Calculated properties

Compound & Symmetry & Theory & Remark & Maximum zone-center phonon frequency (no LO-TO splitting) [cm^-1] \\
\hline
Ca₂CdZn₃Se₆ & P3m1 & GGA-PBEsol & without LO-TO splitting & 281 \\